Calculated properties

Si: silicon with 2 Si added, structure 945002 by PBEsol → ΔE vs. initial structure -0.25 eV